## HfZr2Ta2Al2Si (Cmcm, orthorhombic)
DFT (r2SCAN) results
ΔE_f: -0.56 eV per atom

## tantalum nitride Ta4N (Fddd, orthorhombic), spin polarization neglected
DFT (r2SCAN) results
ΔE_f: -0.62 eV per atom

## Gd2ScGe2 (P4/mbm)
DFT (r2SCAN) results
ΔE_f: -0.89 eV per atom

## MnFeSi5 (P-1)
DFT (r2SCAN) results
ΔE_f: -0.15 eV per atom

## zinc gallium arsenide ZnGa2As2 (Pmn2_1, orthorhombic)
r²SCAN+rVV10 results
ΔE_f: -0.32 eV per atom

## Sr3B14F6 (Cmcm, orthorhombic)
r²SCAN+rVV10 results
ΔE_f: -1.52 eV per atom

## intermetallic LuRu (Pm-3m, cubic)
DFT (r2SCAN) results
ΔE_f: -0.45 eV per atom

## PrVO4 (praseodymium vanadate) (I4_1/amd, tetragonal)
hybrid DFT (HSE06) results
ΔE_f: -3.10 eV per atom

## vanadium gold germanide V2AuGe (P4/mmm, tetragonal)
DFT (r2SCAN) results
ΔE_f: -0.18 eV per atom

## NbTl3Sn (R-3m)
DFT (r2SCAN) results
ΔE_f: 0.10 eV per atom

## Co2BPSe6 (P1, triclinic)
r²SCAN+rVV10 results
ΔE_f: -0.16 eV per atom

## SrCaZrTe4 (P2/m)
DFT (r2SCAN) results
ΔE_f: -1.53 eV per atom

## calcium magnesium hydride Ca4Mg3H14 (P-62m, hexagonal)
DFT (r2SCAN) results
ΔE_f: -0.50 eV per atom

## V7Si4Se18 (C2/m, monoclinic)
r²SCAN+rVV10 results
ΔE_f: -0.79 eV per atom

## titanium molybdenum silicide TiMoSi2 (Pbam, orthorhombic)
DFT (r2SCAN) results
ΔE_f: -0.49 eV per atom

## MgC (P21/m)
r²SCAN+rVV10 results
ΔE_f: 0.05 eV per atom

## lithium aluminum molybdenum oxide LiAlMo4O8 (P6_3mc, hexagonal)
r²SCAN+U results
ΔE_f: -2.22 eV per atom

## ZrTi3Nb2Mn12 (P-62m)
DFT (r2SCAN) results
ΔE_f: -0.11 eV per atom

## Ga5As4P (C222_1, orthorhombic)
r²SCAN+rVV10 results
ΔE_f: -0.45 eV per atom

## mercury gallium sulfide HgGa2S2 (P-3m1, trigonal)
r²SCAN+rVV10 results
ΔE_f: -0.42 eV per atom

## palladium hafnium oxide PdHf2O5 (C2, monoclinic), spin polarization neglected
DFT (r2SCAN) results
ΔE_f: -2.91 eV per atom

## strontium cobalt fluoride SrCoF6 (R-3, rhombohedral)
DFT (r2SCAN) results
ΔE_f: -2.79 eV per atom

## Na2CoAlO4 (P2/c)
DFT (r2SCAN) results
ΔE_f: -2.19 eV per atom

## Au5BO4 (P2/c, monoclinic)
DFT (r2SCAN) results
ΔE_f: -0.63 eV per atom